Simulation summary

Crystal & Symmetry & Case & Functional & Density of states N(E) averaged over approximately E$_{F}$ ± 0.2 eV [states/eV per atom] & Average band velocity magnitude at E$_{F}$ [10⁵ m/s] & Largest local magnetic moment (spin contribution) [μB] \\
\hline
nickel monoaluminide & Pm-3m & using the PdAl cell parameters & PW91 & 0.495 & 6.678 & 0.000 \\